Simulation summary

baddeleyite-type HfO2, pair made of Mg substituting for Hf and Mg substituting for Hf, charge -2, atom: Mg with 6 O at 2.05 to 2.32 Å, part of the defect by r²SCAN ΔSCF (remark: such values missed their lab check, which had only other elements; the frozen core may make Mg's shifts 10 to 20% too large) → Mg 2p core-level shift with respect to Mg_Hf in the -2 charge state 0.14 eV, initial-state Mg 2p binding-energy shift with respect to the Mg_Hf defect with charge -2 0.16 eV, final-state component of the Mg 2p CLS (vs. Mg_Hf with q = -2) -0.02 eV
hydroxylated anatase-phase TiO2 (001), terminal OH site density 4.7 per nm², reaction O-H* + O-Ti(C5Me5)(OMe)2* → (O)2Ti(C5Me5)(OMe)* + MeOH (later ligand exchange; following O-H* + Ti(C5Me5)(OMe)3 → O-Ti(C5Me5)(OMe)2* + MeOH; the grafted Ti is bonded to one O of the surface), surface supercell of 1.28 nm² by RPBE//r²SCAN+rVV10 (remark: r2SCAN+rVV10 missed its lab check on barriers; a lower path may exist) → barrier height 0.53 eV, reverse reaction barrier relative to the adsorbed product state 0.08 eV, overall reaction barrier, maximum energy rise from any state to a subsequent state, including product desorption 0.53 eV
ordered Hf0.5Zr0.5O2 in Pc, pair made of interstitial H and Sc substituting for Hf, polar orthorhombic phase, Hf and Zr in alternate (001) planes, charge +1, spin 1/2, about C1 symmetry, nucleus: Zr with 7 O at 2.02 to 2.28 Å, 2.28 Å from the atom with the most spin by r²SCAN on HSE06 geometries (remark: the isotropic part is numerically unsure by about 3 MHz; the isotropic part lacks core polarization; in a test radical the isotropic part was over 25% off the all-electron value) → a_iso(⁹¹Zr) 6.78 MHz
interstitial In in amorphous CaMgSi2O6, charge state +1, averaged over cells by PBEsol on r²SCAN geometries (remark: not checked against measurements; a learned potential made the glass; a lower path may be missing) → energy barrier to migrate 10 Å from the most stable site 2.15 eV
Ta in Im-3m, randomly placed Ti atoms on Ta sites, 6.0 per 100 lattice sites, atoms at rest, averaged over directions by LDA + Kubo-Greenwood on PBEsol geometries (remark: spin-orbit coupling, which is left out, would probably raise it) → residual electrical resistivity 3.7 μΩ-cm, specific residual resistivity of the defects ρ0/c 0.62 μΩ cm per % of sites
monoclinic ZrO2 in P21/c, pair made of Ge substituting for Zr and Cl substituting for O, charge 0, spin 1/2, on the O site with 3 Zr at a mean 2.09 Å, about C1 symmetry, nucleus: O with 3 Zr at 2.11 to 2.19 Å, 2.49 Å from the atom with the most spin by HSE06 hybrid DFT (remark: this charge is never the stable one) → site-projected net spin of p character (PAW sphere) 0.027 electrons
pristine amorphous InGaZnO4, reaction AlMe2(OiPr) → AlMe(OiPr)* + Me* (dissociative adsorption), simulation cell of area 1.16 nm² by r²SCAN+rVV10 (remark: one patch of a glass that a learned potential made; charges from the smooth valence density) → Bader partial charge q of the Zn reaction center in the transition state 1.19 e, Bader partial charge q of the O reaction center in the transition state -1.43 e, Bader partial charge q of the Al reaction center in the transition state 2.37 e, Bader partial charge q of the C reaction center in the transition state -0.66 e
alpha-quartz SiO2, pair made of Sn substituting for Si and P substituting for Si, lowest-energy configuration for each charge state by r2SCAN meta-GGA (remark: the supercell may bias an open shell's anisotropy; not checked against measurements) → biaxial strain coefficient of the formation energy, (001) plane, tensile strain positive, charge state q = 0 -39 meV/%, dE_f/dε for uniaxial stress ∥ [100] (ε > 0 in tension, q = 0, min. over orientations) -45 meV/%, strain derivative of the defect formation energy for uniaxial stress along [100] (tensile strain positive), charge state 0, maximum over defect orientations 19 meV/%
tetragonal SrTiO3 in I4/mcm, Ni substituting for Ti, total magnetic moment 0 μB for q = 0 and 1 μB for q = -1 by HSE06 + one-dimensional multiphonon theory (remark: one charge is never the lowest (negative U); the carrier changes its orbital on the way; depends on the cell's size; may include a distortion of the host itself; from an extrapolated curve; other routes probably dominate; such values missed their lab check badly, and real capture can be far faster) → direct non-radiative multiphonon capture cross-section for electrons at 300 K, defect initially in charge state 0 9.8e-21 cm², direct non-radiative multiphonon capture cross-section for electrons at 150 K, defect initially in charge state 0 3.7e-21 cm², direct non-radiative multiphonon capture cross-section for electrons at 450 K, defect initially in charge state 0 2.9e-20 cm², direct multiphonon electron capture coefficient at 300 K for the defect in charge state 0 1.1e-13 cm³/s, thermal activation energy of σn near 300 K, electron capture at q = 0 0.06 eV
CH adsorbed on Al-terminated Al3Ti(110) precovered with 10.7 N per nm², 1.4 nm² cell by rev-vdW-DF2 (remark: the surface itself rearranges; the layer rearranges into a higher form than its reference, and a lower one may exist) → shortest C–Ti bond length between adsorbate and surface 2.02 Å, shortest C–Al bond length between adsorbate and surface 2.04 Å, intramolecular C–H bond length of the adsorbed species 1.11 Å
tellurium-doped R3m InGaZnO4 with a dopant concentration of 1.4×10²¹ cm⁻³ (11.1% of the indium sites), periodically doped crystal, Ga and Zn segregated by layer, neutral dopants in a Cs configuration, cell held at the pristine r2SCAN size and shape, no spin-orbit interaction by r2SCAN meta-GGA (remark: not checked against measurements; another form is close in energy, and other methods may prefer it) → calculated centre of gravity of the impurity band in the band gap above the top of the valence band 0.65 eV, calculated lower edge of the impurity band (IB) in the bandgap relative to EV 0.37 eV, calculated upper edge of the in-gap impurity band relative to the VBM 0.70 eV, occupied fraction of the impurity-derived gap states 100 %, Te contribution to the impurity band in the band gap 24 %, projection of the in-gap impurity band onto the atoms adjacent to Te 58 %
additional H atom in a-Ti47N33O20, averaged over cells by r²SCAN on a learned potential's geometries (remark: a learned potential made the glass; too high, as those sites weren't relaxed in DFT) → median of E_site − E_min over the other sites 1.75 eV
the aqueous cleavage of the Ge-O bond of Ge(OH)3-OSiH3 (a cluster model of SiGe's oxide) by oxalic acid, 3 further explicit waters, etchant at 1 mol/L, associative path by ωB97M-V/C-PCM//B3LYP-D4 (remark: this method missed its lab check) → reactant-complex free energy at 25 °C, referenced to the free reactants 37.2 kJ/mol, Gibbs free energy change at 25 °C from the separated reactants to transition state 1 (Ge-O bond-forming step) 53.1 kJ/mol, relative free energy ΔG of the adduct IM1 at 25 °C (separated reactants taken as zero) 45.0 kJ/mol, G(TS2) − G(separated reactants) for H transfer at 25 °C 39.9 kJ/mol, second-intermediate free energy referenced to the free reactants (adduct, 25 °C) 11.7 kJ/mol, ΔG of TS3 vs. separated reactants (Ge-O bond forming, 3 H transfers, 25 °C) 61.0 kJ/mol
Pca2₁ HfO2 with Y on 6.25% and P on 6.25% of the cation sites, 0 GPa, one Hf28Y2P2O64 quasirandom supercell, spatially uniform +P to −P switching, tetragonal pathway by DFT-LDA (remark: not checked against measurements; the tetragonal structure is distorted) → switching barrier Eb 28.0 meV per formula unit, total energy change on polarization reversal with the dopant configuration frozen -20.8 meV per formula unit, Ps = ΔP/2 along the c axis 43.4 μC cm⁻²
Ni-site B in amorphous Ni55W45, averaged over the different sites by r2SCAN meta-GGA (remark: not checked against measurements; a learned potential made the glass; only 2 sites gave a value; sites were chosen for an easy hop of the host's atom) → vacancy-mediated migration barrier into an adjacent Ni vacancy 0.70 eV
amorphous oxide of In and Ga in the atomic ratio 1:2, 12 non-hydroxyl O atoms (those within 4 Å of the defect) at interstitial H (charge -1; as a hydroxyl; nearest metals Ga at 2.4 Å, Ga at 2.5 Å, Ga at 2.6 Å, Ga at 2.6 Å and In at 2.8 Å) by r2SCAN meta-GGA (remark: not checked against measurements; a learned potential made the glass; metals trap two of the electrons, and in HSE06 such forms are almost never as stable as charge +1; includes a lasting rearrangement of the glass; without the cell's charged background, about 0.2 eV higher per unit of positive charge) → mean initial-state chemical shift in O 1s binding energy with respect to the same sites in the defect-free host -0.17 eV
rutile GeO2 in P42/mnm, Cu substituting for Ge, charge 0, spin 3/2, about Cs symmetry, nucleus: O with 2 Ge at 1.85 Å and 1 Cu at 1.95 Å, 1.95 Å from the atom with the most spin, mean of 2 alike by r²SCAN on HSE06 geometries → ¹⁷O quadrupole coupling constant 7.82 MHz, atomic spin population (Voronoi partitioning) 0.142 electrons
GaN (P63mc) with P on 6.25% of the N sites (2.7×10²¹ cm⁻³), periodic array of neutral dopants, at the undoped r2SCAN lattice, no spin-orbit coupling by LAK on r²SCAN geometries (remark: not checked against measurements) → number of mobile carriers per dopant in the bands of the host 0.00
GaN, pair made of interstitial F and Sc substituting for Ga, charge 0, spin 1/2, about Cs symmetry, nucleus: Ga with 4 N at 1.94 to 1.95 Å, 4.15 Å from the atom with the most spin, mean of 2 alike by r²SCAN on HSE06 geometries (remark: this charge is never the stable one) → nuclear quadrupole coupling constant (NQCC) of gallium-69 -1.19 MHz, atomic spin population (Voronoi partitioning) 0.003 electrons
OH-terminated amorphous Ta2O5 (4.7 OH nm⁻²), N atom (in C5H16NSi, which has no bond to the surface; bonded to H, 2 C and Si; donating an H bond to O) of reacted SiMe3(NMe2) (turned into C5H16NSi (with H from the slab, with no bond to the surface)), at a coverage of 0.79/nm² by r²SCAN ΔSCF on r²SCAN+rVV10 geometries (remark: its lab check passed, but had no case like this; one small patch, and a learned potential made the glass; the surface is metastable, as it has a lower form; other products may be lower) → N 1s core ionization energy (relative to the vacuum level of the surface with no adsorbate, calibrated using one experimental peak) 405.82 eV
(30-31)[1-210] symmetric tilt grain boundary in hcp Hf by r2SCAN meta-GGA (remark: not checked against measurements) → separation work with plain, relaxed crystal surfaces as the final state 3.29 J/m2, ideal brittle fracture energy of the perfect lattice on the GB planes 4.08 J/m2
amorphous oxide of Ga and Zn in the atomic ratio 5:1, Ga atom (bonded to 4 O; 3.97 Å from the defect) at interstitial H (charge -1; as a hydroxyl; nearest metals Ga at 2.4 Å, Ga at 2.5 Å, Zn at 2.8 Å, Ga at 2.9 Å and Ga at 3.0 Å) by HSE06 on r²SCAN geometries (remark: such values missed their lab check; a learned potential made the glass; metals trap two of the electrons; includes a lasting rearrangement of the glass; the sign means little, as η is near 1) → C_Q (e²qQ/h) of ⁷¹Ga -8.4 MHz
substitutional nitrogen (N_O) near the interface in an amorphous Al2O3-on-InGaZnO4 stack, both layers amorphous, z = 0.4 Å into a-Al2O3 (z = 0 at interface 2), bonding neighbors: 2 Al, 2 In by TASK (remark: one site in one model; includes a wider rearrangement of the stack; the same calculation in HSE06 missed its lab check) → defect effective U parameter centered on charge state +1 0.77 eV, defect effective U parameter centered on charge state 0 -0.32 eV
(0001) LaF3 surface, ligand transfer F* + SiBr(CH3)3 → Br* + SiF(CH3)3, which hands Br to a top La atom (originally bonded to 9 F), cell area 1.33 nm² by HSE06-D3(BJ)//r²SCAN+rVV10 (remark: not checked against measurements; includes a rearrangement after desorption) → ΔE_des of the gaseous product -0.23 eV